Relaxed structures from a DFT study of the aqueous cleavage of the Si-C bond of Si(OH)3-CH3 (a cluster model of a low-k organosilicate) by HF; 2 further explicit waters

They can include metastable forms and fragments. Learned potentials proposed many of the starting structures.

The reactants' complex (1 C, 1 F, 11 H, 5 O and 1 Si atoms, singlet), relaxed in B3LYP-D4 in a continuum of water:
19
pbc="F F F"
O -1.308 -0.535 0.635
Si 0.208 -0.255 1.185
O 1.324 -1.274 0.529
O 0.558 1.303 0.692
C 0.244 -0.466 3.012
F 1.898 -0.695 -2.134
O 0.443 1.225 -2.106
O -1.985 -0.029 -2.003
H -1.549 -0.375 -0.307
H 1.572 -1.161 -0.413
H 1.422 1.667 0.943
H 0.024 -1.51 3.287
H -0.503 0.183 3.494
H 1.238 -0.209 3.413
H 1.286 0.135 -2.172
H 0.486 1.484 -1.156
H -0.469 0.854 -2.205
H -2.08 -0.813 -2.568
H -2.808 0.472 -2.123

The products' complex (1 C, 1 F, 11 H, 5 O and 1 Si atoms, singlet), relaxed in B3LYP-D4 in a continuum of water:
19
pbc="F F F"
O 1.655 -2.484 -0.156
Si 1.775 -0.874 -0.39
O 1.629 -0.072 1.003
O 0.82 -0.334 -1.579
C -1.748 -1.295 0.856
F 3.291 -0.745 -0.929
O 0.497 2.324 1.011
O -1.037 1.588 -1.174
H 0.82 -2.839 0.185
H -0.093 2.218 0.23
H 0.133 0.365 -1.429
H -1.507 -0.241 1.053
H -1.043 -1.939 1.404
H -1.663 -1.494 -0.222
H -2.773 -1.51 1.19
H 1.25 0.855 1.022
H 1.098 3.049 0.781
H -1.912 1.239 -0.938
H -1.191 2.191 -1.919

An intermediate (1 C, 1 F, 11 H, 5 O and 1 Si atoms, singlet), relaxed in B3LYP-D4 in a continuum of water:
19
pbc="F F F"
O -1.497 -0.235 -1.21
Si -0.024 0.296 -0.939
O 1.18 -0.633 -0.673
O 0.062 1.87 -1.068
C -0.757 0.46 2.103
F 0.962 -3.021 -0.519
O 2.224 3.212 -0.672
O -1.784 -2.806 -0.963
H -1.669 -1.235 -1.119
H 1.083 -2.003 -0.58
H 0.933 2.378 -0.912
H -0.924 0.538 3.188
H -0.876 -0.591 1.801
H -1.495 1.09 1.585
H 0.264 0.808 1.885
H 2.966 2.889 -1.209
H 2.529 3.133 0.247
H -0.871 -3.107 -0.766
H -2.305 -3.044 -0.179

An intermediate (1 C, 1 F, 11 H, 5 O and 1 Si atoms, singlet), relaxed in B3LYP-D4 in a continuum of water:
19
pbc="F F F"
O 0.302 1.033 -1.14
Si 1.369 0.324 -0.051
O 0.379 -1.397 -0.43
O 2.645 -0.551 -0.679
C 0.819 0.131 1.715
F 2.291 1.744 0.145
O -2.204 -1.508 0.055
O -2.42 1.097 -0.66
H 0.532 1.952 -1.347
H 0.5 -1.745 -1.329
H 3.459 -0.034 -0.765
H -0.257 -0.095 1.773
H 1.017 1.042 2.298
H 1.356 -0.706 2.189
H -1.459 1.119 -0.887
H -2.883 1.233 -1.5
H -2.405 -1.622 0.996
H -0.607 -1.452 -0.226
H -2.434 -0.566 -0.155

An intermediate (1 C, 1 F, 11 H, 5 O and 1 Si atoms, singlet), relaxed in B3LYP-D4 in a continuum of water:
19
pbc="F F F"
O 0.268 0.993 -1.139
Si 1.265 0.159 0.006
O 0.41 -1.351 -0.35
O 2.705 -0.517 -0.562
C 0.757 0.162 1.81
F 2.121 1.704 0.224
O -2.171 -1.518 -0.034
O -2.177 0.585 -1.362
H 0.5 1.931 -1.225
H 0.576 -1.699 -1.238
H 3.439 0.115 -0.555
H 0.129 -0.696 2.089
H 0.208 1.088 2.048
H 1.654 0.155 2.452
H -1.137 0.803 -1.287
H -2.306 -0.287 -0.77
H -2.414 -1.402 0.898
H -1.158 -1.536 -0.06
H -2.669 1.314 -0.943
